{"formula": "SnPbCSi", "sg": "Pm, no. 6", "case": "4 + 4 superlattice", "xc": "r²SCAN", "E_f [eV per atom]": 0.9}
{"formula": "MgCdSi2P4", "sg": "I-4, no. 82", "xc": "r²SCAN", "E_f [eV per atom]": -0.4}